low quartz (silica), C interstitial, best-case growth conditions for incorporation, μ_C = 0 eV with the elemental standard state as zero by r2SCAN with HSE06 band edges (remark: a lower state may be missing; not checked against measurements) -> defect formation energy at the valence band maximum (q = +2) -0.60 eV, defect formation energy at the valence band maximum (q = +1) 2.30 eV, defect formation energy at the valence band maximum (q = 0) 4.91 eV, defect formation energy at the valence band maximum (q = -1) 10.38 eV, defect formation energy at the valence band maximum (q = -2) 17.31 eV, defect formation energy at mid-gap 4.91 eV
alpha-GeTe (R3m), interstitial Mg, in the growth that favours it most, with chemical potentials relative to the elements of -1.98 eV for Mg by r2SCAN+rVV10 with HSE06 band edges (remark: a lower state may be missing; not checked against measurements) -> defect formation energy at the valence band maximum (q = +2) 1.72 eV, defect formation energy at the valence band maximum (q = 0) 3.04 eV, defect formation energy at mid-gap 2.44 eV
zinc blende indium arsenide (F-43m), Pb substitutional on In, under the most favourable growth conditions for the dopant, Δμ_Pb = -0.17 eV and Δμ_In = -0.72 eV relative to the elemental phases by r2SCAN+rVV10 with HSE06 band edges (remark: not checked against measurements) -> defect formation energy at the valence band maximum (q = +1) 0.07 eV, defect formation energy at mid-gap 0.28 eV
cubic calcium fluoride (CaF2) (Fm-3m), W substitutional on Ca, under the most favourable growth conditions for the dopant, Δμ_W = 0 eV and Δμ_Ca = -5.96 eV relative to the elemental phases by r2SCAN with HSE06 band edges (remark: not checked against measurements) -> defect formation energy at the valence band maximum (q = +2) -8.60 eV, defect formation energy at the valence band maximum (q = +1) -2.98 eV, defect formation energy at the valence band maximum (q = 0) 4.56 eV, defect formation energy at mid-gap 0.84 eV